Calculated properties

TiN(111) capped by 1 ML O in the next-layer N positions, with one in three O bearing H, full inhibitor layer of 3-hexyne (bound by hexyne + H* → C6H11*), supercell area 1.62 nm², surface density 3.1 molecules per nm²; r2SCAN+rVV10 (remark: this method missed its lab check on layers' densities and losses); average energy change of the reaction per molecule: -1.46 eV
Ru(0001) + (2×2)-O_hcp at θ = 1/4, full inhibitor layer of butanethiol (bound by BuSH → C4H9S* + ½ H2), supercell area 1.76 nm², surface density 5.7 molecules per nm²; r2SCAN+rVV10 (remark: this method missed its lab check on layers' densities and losses); average energy change of the reaction per molecule: -1.78 eV